{"formula": "Bi2 Cs1 Ni1 Rb1", "sg": "Cmcm, No. 63", "xc": "DFT (r2SCAN)", "energy of mixing from Cs2NiBi2 and Rb2NiBi2 in the Cmcm structure [meV/atom]": -11.73}